When neutral Ti on the Ta site (Ti_Ta) in TiTaN2 [P-3m1, no. 164] (calculated in a cell of 36 atoms) is calculated with r²SCAN+SOC, the density of states within about 0.4 eV of the Fermi level is 0.534 states/eV per atom. We ran DFT-PBEsol on a neutral Al-site vacancy (V_Al) in Ir3Al [Pm-3m, no. 221] (calculated in a cell of 32 atoms) and found that its density of states within about 0.4 eV of the Fermi level is 0.936 states/eV per atom.